Computed values

Compound; Symmetry; Functional; low-frequency dielectric constant
Ti3N2O3; Cmcm; r2SCAN; 39.5